LC-ωPBE gives rutile titanium dioxide (No. 136) (sheared by +1.8% between the [110] and [001] axes) a calculated minimum direct energy gap of 8.769 eV. Experiment gives unstrained TiO2 (rutile, P42/mnm) a smallest direct gap of 3.2 eV.
PBEsol predicts that MgYScHfO$_6$ (No. 146) ((0001) plane strained biaxially by -2.4%) (remark: without LO-TO splitting) has a highest Γ-point phonon frequency of 686 cm⁻¹.
TPSS predicts that CaGa$_2$B$_2$O$_7$ (No. 155) (external pressure of 2 GPa) has a V/N of 13.8 Å3/atom.
PBEsol predicts that ordered Ta$_{0.5}$Nb$_{2.5}$Fe (No. 139) has an elastic stiffness c13 of 144.2 GPa, an elastic stiffness c33 of 294.4 GPa, an elastic stiffness c44 of 56.71 GPa, a largest atomic spin magnetic moment of 1.045 μB, a VRH Poisson's ratio of 0.361 and a longitudinal wave velocity of the polycrystalline aggregate of 5.306 km s⁻¹.
r2SCAN predicts that ordered Cd$_{0.5}$Zn$_{0.5}$Te (No. 26) (sheared by +1.5% between the [100] and [001] axes) (remark: without LO-TO splitting) has a highest Γ-point phonon frequency of 176 cm⁻¹.
LDA predicts that α-germanium telluride has a calculated band gap of 0.32 eV. As measured, it has an optical gap of 0.5 eV.
PBEsol predicts that Cd$_4$SrO$_5$ (No. 87) has an electron band mass of 0.18 m0.
PBEsol predicts that Ra2YBiO6 (C2/m) has a static k value of 27.6.